* Hf2ZrCo2Pd2As4 (Pm): r²SCAN plasma frequency 1.03 eV, rms Fermi velocity 1.48 ×10⁵ m/s, resistivity times mean free path 79.5 ×10⁻¹⁶ Ω m², lowest plasma frequency 0.58 eV, highest plasma frequency 1.31 eV, resistivity times mean free path along best axis 53.8 ×10⁻¹⁶ Ω m²
* triclinic tetrachloro(2,2'-bipyridine)platinum(IV) (PtC₁₀N₂H₈Cl₄) (P1̄, #2): r2SCAN+rVV10 gap slope with pressure -27.8 meV/GPa, calculated gap slope with log volume 0.38 eV, calculated least direct gap slope with log volume 0.02 eV, hydrostatic bulk modulus 13.6 GPa
* Mg3PtH6 (Cmc21): r²SCAN volume 9.6 Å³ per atom
* La2RhGe2 (C2/m): r²SCAN elastic constant (C46) -4.2 GPa
* triclinic C₁₃H₁₆O₂ (P1̄, #2): r2SCAN+rVV10 volume 7.9 Å³ per atom
* orthorhombic ZrTiTe₃ (zirconium titanium telluride) (Cmc2₁, #36): r2SCAN+rVV10 site moments (Zr) 0.27 μB, site moments (Ti) 1.18 μB
* tetragonal Ba-Sr-Ca-Pt compound Ba₂SrCaPt (P4/mmm, #123): r²SCAN nearest neighbours (Sr–Pt) 3.04 Å, nearest neighbours (Ba–Pt) 3.12 Å, nearest neighbours (Ba–Ca) 4.36 Å
* MgZn2-type GdOs₂: r²SCAN sizes of spin moments (with spin-orbit coupling, Gd) 7.07 μB, sizes of spin moments (with spin-orbit coupling, Os) 0.24 μB, net spin moment (with spin-orbit coupling) 6.73 μB per formula unit
* triclinic C₂₃H₃₂O₆ (P1, #1): r2SCAN+rVV10 formation energy -0.29 eV per atom
* triclinic C₁₈H₉Cl₂N₃O₃ (P1̄, #2): r2SCAN+rVV10 electron effective mass 41.00 electron masses
* trigonal Pb₂Bi₂Se₅ (lead bismuth selenide) (P3̄m1, #164): r2SCAN shifted to the HSE06 gap with spin–orbit coupling refractive index at long wavelengths 4.75, electronic permittivity 22.5, refractive index at 589 nm 5.08, birefringence at long wavelengths 0.310, birefringence at 589 nm 0.223, onset of direct absorption at 1 per μm 0.51 eV
* monoclinic Tl₂H₂Se (C2/m, #12): r2SCAN+rVV10 shifted to the HSE06 gap calculated onset above band gap 0.70 eV, onset of direct absorption at 10 per μm 3.01 eV, direct absorption at 589 nm 3.4 per μm, efficiency of an ideal solar cell 0.5 μm thick by direct absorption 13.3 %
* tetragonal rhodium(IV) oxide (RhO₂) (P4₂/mnm, #136): HSE sizes of the largest moments within atomic spheres (Rh) 0.46 μB, sizes of the largest moments within atomic spheres (O) 0.21 μB
* trigonal CrHfSnO₆ (chromium hafnium tin oxide) (P3̄1c, #163): r2SCAN+U field gradient Vzz (Cr) 8.73 ×10²¹ V/m², field gradient's asymmetry (Cr) 0.00, quadrupole coupling size (Cr) 31.7 MHz, highest NQR line (Cr) 15.8 MHz, field gradient Vzz (Hf) 16.2 ×10²¹ V/m², field gradient's asymmetry (Hf) 0.00
* rhombohedral Ca-Au-Al compound Ca₂Au₆Al₃ (R3̄c, #167): r²SCAN resistivity times mean free path along worst axis 22.8 ×10⁻¹⁶ Ω m²
* rhombohedral Ag₇VF₁₂ (silver vanadium fluoride) (R3̄, #148): r²SCAN electron effective mass 14.00 electron masses